Simulation summary

- CuHg2AlTe4 [Pmn2_1]: r2SCAN+rVV10 with HSE06 band edges p-type pinning level above the valence band edge 0.06 eV, EC − EF at the n-type dopability limit 0.40 eV